Calculated properties

At the PBEsol level, a neutral Rb vacancy in CsRbO (space group I-4m2) (under -0.5% of biaxial strain in the (001) plane, 24-atom cell) shows an average nearest-neighbor outward relaxation at the defect site of 0.150 Å and a largest atomic shift in the host crystal of 0.278 Å.

At the r²SCAN level, a neutral missing C atom (site 4 of 4) in Si5C4Ge (space group No. 8) (calculated in a cell of 30 atoms) shows an average nearest-neighbor outward relaxation at the defect site of -0.215 Å and a largest atomic shift in the host crystal of 1.328 Å.

According to PBEsol, a neutral missing Ga atom in Cu2GaInO4 (space group No. 164) (calculated in a cell of 32 atoms) has an average nearest-neighbor outward relaxation at the defect site of 0.199 Å and a largest atomic shift in the host crystal of 0.231 Å.

According to LDA, a neutral missing Ge atom in C54 titanium digermanide (space group No. 70) (calculated in a cell of 36 atoms) has an average nearest-neighbor outward relaxation at the defect site of -0.056 Å and a largest atomic shift in the host crystal of 0.211 Å.

According to r²SCAN, a neutral missing N atom (site 3 of 4) in YScIn2N4 (space group No. 25) (calculated in a cell of 32 atoms) has an average nearest-neighbor outward relaxation at the defect site of 0.041 Å and a largest atomic shift in the host crystal of 0.164 Å.

At the PBE level, a neutral Cu-on-Al antisite (next to 3 Ag and 9 Al) in Ag2CuAl3 (space group P3m1) (24-atom cell) shows an average nearest-neighbor outward relaxation at the defect site of -0.018 Å and a largest atomic shift in the host crystal of 0.043 Å.

At the PBEsol level, neutral Pt on the Ti site in Ti2PtAu (space group No. 123) (calculated in a cell of 32 atoms) shows an average nearest-neighbor outward relaxation at the defect site of -0.001 Å and a largest atomic shift in the host crystal of 0.080 Å.

At the PBEsol level, a neutral Ge vacancy (site 4 of 5) in Ge7Si (space group Cmm2) (32-atom cell) shows an average nearest-neighbor outward relaxation at the defect site of -0.348 Å and a largest atomic shift in the host crystal of 0.437 Å.

According to r²SCAN, a neutral missing O atom (site 1 of 4) in Sn3GeO8 (space group No. 47) (calculated in a cell of 24 atoms) has an average nearest-neighbor outward relaxation at the defect site of -0.111 Å and a largest atomic shift in the host crystal of 0.696 Å.

At the PBE+D3(BJ) level, a neutral missing Se atom (site 1 of 5) in Pt3TeSe5 (space group No. 156) (calculated in a cell of 36 atoms) shows an average nearest-neighbor outward relaxation at the defect site of 0.006 Å and a largest atomic shift in the host crystal of 0.128 Å.

At the LDA level, a neutral missing Cu atom in Cu2CdO4 (space group No. 141) (calculated in a cell of 28 atoms) shows an average nearest-neighbor outward relaxation at the defect site of 0.340 Å and a largest atomic shift in the host crystal of 0.628 Å.

According to PBE+D3(BJ), a neutral missing S atom (site 4 of 7) in W3MoS7Se (space group No. 156) (calculated in a cell of 48 atoms) has an average nearest-neighbor outward relaxation at the defect site of -0.045 Å and a largest atomic shift in the host crystal of 0.051 Å.

At the PBEsol level, neutral In on the Ga site (site 2 of 2) in InGa2Al3N6 (space group No. 156) (calculated in a cell of 36 atoms) shows an average nearest-neighbor outward relaxation at the defect site of 0.157 Å and a largest atomic shift in the host crystal of 0.162 Å.

According to PBE, a neutral missing S atom in potassium chromium disulfide (KCrS2) (space group No. 166) (calculated in a cell of 28 atoms) has an average nearest-neighbor outward relaxation at the defect site of 0.157 Å and a largest atomic shift in the host crystal of 0.157 Å.

At the PBE level, neutral Sr on the Mg site in double perovskite strontium magnesium molybdate (space group No. 87) (calculated in a cell of 40 atoms) shows an average nearest-neighbor outward relaxation at the defect site of 0.173 Å and a largest atomic shift in the host crystal of 0.328 Å.

According to r²SCAN, a neutral S vacancy in spinel CdCr2S4 (space group Fd-3m) (28-atom cell) has an average nearest-neighbor outward relaxation at the defect site of -0.226 Å and a largest atomic shift in the host crystal of 0.950 Å.

According to PBEsol, a neutral Ta vacancy in TaVN2 (space group P-6m2) (36-atom cell) has an average nearest-neighbor outward relaxation at the defect site of 0.091 Å and a largest atomic shift in the host crystal of 0.131 Å.

According to PBEsol, a neutral P vacancy (next to 3 Mn and 6 Ni) in MnNiP (space group P-62m) (27-atom cell) has an average nearest-neighbor outward relaxation at the defect site of -0.049 Å and a largest atomic shift in the host crystal of 0.102 Å.

At the PBEsol level, a neutral C vacancy (site 2 of 3) in Hf4ZrC5 (space group R-3m) (30-atom cell) shows an average nearest-neighbor outward relaxation at the defect site of 0.098 Å and a largest atomic shift in the host crystal of 0.101 Å.

At the r2SCAN+D3(BJ) level, a neutral Ta vacancy (site 2 of 2) in Ta2TiMoS8 (space group Pmm2) (24-atom cell) shows an average nearest-neighbor outward relaxation at the defect site of 0.051 Å and a largest atomic shift in the host crystal of 0.108 Å.

According to r²SCAN, a neutral lattice vacancy in diamond cubic silicon (calculated in a cell of 54 atoms) has an average nearest-neighbor outward relaxation at the defect site of -0.083 Å and a largest atomic shift in the host crystal of 0.083 Å.

At the r²SCAN level, neutral Ti on the Nb site in TiNbCN (space group No. 2) (calculated in a cell of 32 atoms) shows an average nearest-neighbor outward relaxation at the defect site of -0.033 Å and a largest atomic shift in the host crystal of 0.039 Å.

At the PBE+D3(BJ) level, a neutral missing Se atom in ScSbSeTe2 (space group No. 160) (calculated in a cell of 35 atoms) shows an average nearest-neighbor outward relaxation at the defect site of 0.138 Å and a largest atomic shift in the host crystal of 0.139 Å.

At the PBE level, a neutral missing Ga atom (site 1 of 2) in InGa2As3 (space group No. 156) (calculated in a cell of 24 atoms) shows an average nearest-neighbor outward relaxation at the defect site of -0.186 Å and a largest atomic shift in the host crystal of 0.282 Å.